{"compound": "trigonal Ga4N3As", "space_group": "P3m1", "system": "under biaxial strain of -1.5% in the (10-10) plane", "method": "LDA", "DOS near EF (about ±0.2 eV) [states/eV per atom]": 0.095}
{"compound": "L12 InPt3", "space_group": "Pm-3m", "method": "vdW-DF3-opt1", "DOS near EF (about ±0.2 eV) [states/eV per atom]": 0.769, "mean Fermi velocity ⟨vF⟩ [10⁵ m/s]": 3.969}
{"compound": "1T-TaS2", "space_group": "P-3m1", "system": "-1.2% biaxial strain in the (0001) plane", "method": "r²SCAN", "DOS near EF (about ±0.2 eV) [states/eV per atom]": 0.492, "mean Fermi velocity ⟨vF⟩ [10⁵ m/s]": 5.285}
{"compound": "rhombohedral Sn2GaCuO6", "space_group": "R3", "method": "BEEF-vdW", "remark": "doubtful: the average over energy may be far from the value at the Fermi level itself, and can even change the other way", "DOS near EF (about ±0.2 eV) [states/eV per atom]": 0.800}
{"compound": "orthorhombic Pt2Ti2Mg", "space_group": "Immm", "method": "AM05", "DOS near EF (about ±0.2 eV) [states/eV per atom]": 0.923, "near-EF spin polarization [%]": 37.84, "maximum local spin moment [μB]": 0.278}
{"compound": "tetragonal Ni5Ag2", "space_group": "I4/mmm", "method": "GGA-PBEsol", "DOS near EF (about ±0.2 eV) [states/eV per atom]": 1.331, "near-EF spin polarization [%]": -68.90, "modulus of rigidity (Hill average) [GPa]": 62.22, "Young's modulus (Voigt–Reuss–Hill average) [GPa]": 167.4, "elastic constant C11 [GPa]": 276.3, "elastic constant C12 [GPa]": 111.0}
{"compound": "cubic TiBa2LiO6", "space_group": "Fm-3m", "system": "lattice fixed to that of LiBa2RuO6", "method": "r2SCAN+rVV10", "remark": "doubtful: a missing or small moment may come from starting with too little spin, or none", "DOS near EF (about ±0.2 eV) [states/eV per atom]": 1.280, "maximum local spin moment [μB]": 0.000}
{"compound": "AlB2-type YSi2", "system": "uniaxial [0001] strain of +1.6%, laterally clamped", "method": "r²SCAN", "DOS near EF (about ±0.2 eV) [states/eV per atom]": 0.552, "mean Fermi velocity ⟨vF⟩ [10⁵ m/s]": 7.391, "elastic strain energy [meV atom⁻¹]": 2.087, "uniaxial stress (tension positive) [GPa]": 2.187}
{"compound": "Ru3ZnSi2", "space_group": "P4/mmm", "method": "optB88-vdW", "DOS near EF (about ±0.2 eV) [states/eV per atom]": 0.625}
{"compound": "monoclinic Ag4PtCu", "space_group": "C2/m", "method": "GGA-PBEsol", "DOS near EF (about ±0.2 eV) [states/eV per atom]": 0.316, "modulus of rigidity (Hill average) [GPa]": 39.24, "Young's modulus (Voigt–Reuss–Hill average) [GPa]": 108.1, "VRH Poisson's ratio": 0.378, "polycrystalline longitudinal elastic wave velocity vl [km/s]": 4.026, "transverse elastic wave velocity in the polycrystal [km/s]": 1.785}
{"compound": "tetragonal Al2Cu4Y", "space_group": "I4/mmm", "method": "HSE", "DOS near EF (about ±0.2 eV) [states/eV per atom]": 0.277}
{"compound": "trigonal PbSi2CGe2", "space_group": "P3m1", "method": "HSE", "DOS near EF (about ±0.2 eV) [states/eV per atom]": 0.026, "modulus of rigidity (Hill average) [GPa]": 60.48, "Young's modulus (Voigt–Reuss–Hill average) [GPa]": 146.7, "elastic constant C11 [GPa]": 177.2, "elastic constant C12 [GPa]": 44.95, "elastic constant C13 [GPa]": 31.76}